First-principles data

[RPBE//rev-vdW-DF2] SiH3SiHSiH3* decomposition to SiH3SiH* + SiH3* on an Si-terminated PtSi(011) slab with axes labelled so that b < a < c (remark: not checked against measurements): reaction energy E_rxn, non-interacting separate adsorbates = -0.23 eV
[HSE06+rVV10 on r2SCAN+rVV10 geometries] one Y atom on free-standing monolayer 1H-MoS2 with a 21.8° tilt boundary of pentagons and heptagons, with Mo-Mo bonds (remark: not checked against measurements): through-plane migration barrier across the sheet from the landing site = 3.97 eV
[r2SCAN+rVV10] wurtzite Al0.75Sc0.25N with Ga on 8.33% of the cation sites, (0001) film at +1% biaxial strain, one quasi-random Al32Sc12Ga4N48 cell, lowest unconstrained path found for polarization reversal in 48 formula units (remark: not checked against measurements): ferroelectric switching barrier = 71.0 meV per formula unit
[r2SCAN+rVV10] single hafnium adatom on an unsupported perfect monolayer of h-BN (remark: this method missed its lab check): binding energy at the most stable site, relative to the free atom (positive = bound) = 0.86 eV, saddle-point energy for passing through, measured from the free-atom limit = 2.74 eV, energy at the most stable site relative to bulk Hf = 5.82 eV, formation energy of the pass-through transition state, referenced to bulk Hf = 9.43 eV
[r2SCAN+rVV10] SO2Cl2 on hydroxylated α-Al2O3(0001) with 15.3 bridging OH per nm², coverage 0.73 per nm², intact: surface deformation energy = 0.02 eV, adsorbate contribution to the deformation energy = 0.01 eV, interaction energy (E_int) of the distorted fragments, adsorbate and surface = -0.53 eV, non-local dispersion part of the adsorption energy = -0.27 eV, ZPE change on adsorption = 0.02 eV, highest normal-mode wavenumber of the adsorbate in the harmonic approximation = 1426 cm⁻¹
[r2SCAN-D4//ωB97X-D3(BJ)] gas-phase dissociation MoO2Cl2(NMe3) → MoO2Cl(NMe3) + Cl (remark: not checked against measurements): bond dissociation energy at 0 K = 3.55 eV
[LAK on r2SCAN geometries] a-InGaZnO (In:Ga:Zn = 1:1:2), O atom (bonded to 2 In and 1 Zn at 1.92 to 2.08 Å), defect-free, quenched sample 3 (remark: such values missed their lab check; a learned potential made the glass): ¹⁷O quadrupolar coupling constant C_Q = 4.32 MHz
[rev-vdW-DF2] overlayer of atomic carbon on the Sc/Si-terminated (010) surface of ScSi (lattice parameters c < a < b), 1.16 nm² cell (remark: not checked against measurements): mean formation energy per adsorbate at 0.9 per nm², against CH4(g) and H2(g) = 2.24 eV
[hybrid DFT (HSE06)] Ti on W's site beside O on Se's site in free-standing monolayer 2H-WSe2: favoured charge state q for EF in the middle of the gap = -1 e, most positive stable charge state = 0.00 e, lowest stable charge state = -2 e
[transition-state theory on optB88-vdW//r2SCAN+rVV10] wurtzite CoO(0001) with 5.7 bridging OH per nm² (a model of cobalt's native oxide), carrying the product of MoCl5 → MoCl4* + Cl*, reaction MoCl4* + H2 → MoHCl3* + HCl, 1.40 nm² cell, gas at 10 Pa (remark: not checked against measurements; other bonds change too; the precursor's own reaction is doubtful; this method nearly closes the oxide's gap): Arrhenius-form activation energy for release of the gaseous product from the surface at 250 °C = 0.91 eV, 250 °C desorption rate constant of the gaseous product, as log10(k/s⁻¹) = 6.8
[RPBE] a single Mo adatom on Co(0001) with Ge in a quarter of its top layer (remark: functionals disagree on its spin; the added element's arrangement is assumed): shortest distance to an Co atom at the most stable adsorption site = 2.22 Å, zad − z_top(clean) at the lowest-energy site = 1.40 Å, q_Bader at the most stable adsorption site = 0.40 e, absolute value of the Hirshfeld-projected spin moment on the adatom, most stable site = 0.80 μB
[r2SCAN+rVV10] bare Mo(110) slab, C atom (in C2H6N; bonded to 3 H and N; one of 2 alike) of reacted Mo(NtBu)2(NMe2)2 (split into C10H24MoN3 (on Mo) and C2H6N (on Mo)), coverage 0.65 per nm² (remark: other products may be lower): bond length d(C-H) = 1.10 Å, bond length d(C-N) = 1.47 Å, height relative to the topmost heavy atom of the surface before adsorption = 2.8 Å
[r2SCAN+rVV10 + SOC] h-BN (monolayer, free-standing), defect: Ga_N (remark: the conduction band edge is a weakly bound state; such values missed their lab check): (0/+) CTL below the CBM = 4.13 eV, (-/0) CTL below the CBM = 1.30 eV
[DFT (r2SCAN)] volume self-diffusion in aluminum (remark: this method missed its lab check): Q (formation + migration) = 1.52 eV
[rev-vdW-DF2//r2SCAN+rVV10] amorphous SiO2 with 4.1 Si-CH3 per nm², etch step (*O)3Si(CH3) + HF(g) + H2O(g) → (*O)2SiF(CH3) + *OH + H2O(g) (HF breaking the Si-O back bond, with H2O as the proton's relay), at the Si that starts bonded to O at 1.61, O at 1.64, O at 1.66 and C at 1.84 Å, whose 1.66 Å bond breaks, 1.45 nm² cell (remark: not checked against measurements; one patch of a glass that a learned potential made; one site of one small amorphous model): co-adsorption energy of the two reactant molecules (negative if bound) = -1.08 eV, reaction energy ΔE at the most favourable site found (isolated reactants to isolated products) = -1.82 eV
[RPBE//rev-vdW-DF2] CH3CH2CH2CH3 surface species on a NbSi2(10-12) slab with silicon termination (remark: the same calculation in rev-vdW-DF2 missed its lab check): ΔE_ads (negative for stable adsorption) = 0.21 eV, formation energy ΔEf with respect to gaseous CH4 and H2 = 2.59 eV
[harmonic transition-state theory on optB88-vdW//rev-vdW-DF2] reaction AlH(Me-amd)* → Al(Me-amd)* + H* on Al/Ir-terminated IrAl(110), Me-amd: N,N'-dimethylacetamidinate (remark: the same calculation in rev-vdW-DF2 missed its lab check on barriers): log₁₀(k_−1/s⁻¹), reverse step, per site with θ = 1 for each reacting adsorbate, T = 300 °C = 11.1
[r2SCAN on r2SCAN+rVV10 geometries] monoclinic HfO2(-111) hydroxylated to 2.3 bridged and 2.3 terminal OH groups/nm², N atom (bonded to H and 2 C) of intact adsorbed imidazole, coverage 0.76 per nm²: N Bader charge (ground state) = -1.33 e, Bader atomic charge q(N) in the core-hole final state, hole charge counted = -1.25 e, ΔN_Bader of the adsorbate (core-hole state minus ground state, overestimates charge transfer) = 0.14
[r2SCAN+rVV10] one Cr atom on free-standing monolayer h-BN with a single B vacancy whose 3 rim atoms are replaced by O (remark: this method missed its lab check): binding energy at the most stable site, relative to the free atom (positive = bound) = 0.46 eV, saddle-point energy for passing through, measured from the free-atom limit = 2.01 eV, energy at the most stable site relative to bulk Cr = 3.29 eV, formation energy of the pass-through transition state, referenced to bulk Cr = 5.76 eV, energy of the lowest-energy site referenced to the adatom on the pristine sheet = -0.20 eV, relative energy of the pass-through transition state (zero: adatom on pristine sheet) = 2.27 eV
[ωB97M-V//PBE0-D3(BJ)] the gas-phase reaction Zr(MeCp)2Me(OMe) + HF → Zr(MeCp)2MeF + MeOH (remark: not checked against measurements; the reactants first form a complex; the barrier from the reactants' complex may be much higher): enthalpy of activation at 298 K (one step, relative to separated reactants) = -32.1 kJ mol⁻¹, single-step Gibbs energy of the transition state relative to separated reactants at 298 K and 1 bar = 15 kJ mol⁻¹, single-step Gibbs energy of the transition state relative to separated reactants at 500 K and 1 bar = 47 kJ mol⁻¹, single-step Gibbs energy of the transition state relative to separated reactants at 700 K and 1 bar = 80 kJ mol⁻¹
[rev-vdW-DF2] B adatom on bare TiN(100) (remark: not checked against measurements): energy of adsorption from the free atom (negative for stable adsorption) = -4.634 eV
[optB88-vdW//rev-vdW-DF2] CpH adsorbed on Si-terminated tetragonal MoSi2(112) (remark: the same calculation in rev-vdW-DF2 missed its lab check on binding energies): ΔG of adsorption at 200 °C and a pressure of 10 Pa, harmonic adsorbate model = -0.43 eV, ΔG of adsorption at 300 °C and a pressure of 10 Pa, harmonic adsorbate model = -0.14 eV, ΔG of adsorption at 400 °C and a pressure of 10 Pa, harmonic adsorbate model = 0.14 eV
[detailed balance with unit sticking on rev-vdW-DF2] CH2NH surface species on an Al3Ti(110) slab with aluminum termination (remark: this method missed its lab check on binding energies): log10 k_des(200 °C) in s⁻¹ = 1.6, log10 k_des(300 °C) in s⁻¹ = 4.4, log10 k_des(400 °C) in s⁻¹ = 6.3
[r2SCAN+rVV10] BCl3 adsorbed at the bare (10-10) facet of AlN, coverage 1.08 per nm², reacted: split into BCl2 (on Al and N) and Cl (on Al), 1 B-Cl bond opened (remark: not checked against measurements; other products may be lower): reactive chemisorption energy, gas-phase reference (negative = exothermic) = -3.95 eV